First-principles data

Rb₃AuI₂ (space group I4/mmm, No. 139)
functional: DD-r2SCANH
computed band gap: 4.85 eV

Ta₂V₂W₃ (space group R3̄m, No. 166)
functional: vdW-DF3-opt2
computed band gap: 0.00 eV

CuPt (space group P4/mmm, No. 123)
functional: r2SCAN-L
computed band gap: 0.00 eV

Na₂B₂ZrO₆ (space group R3̄m, No. 166)
functional: mBJ
computed band gap: 5.02 eV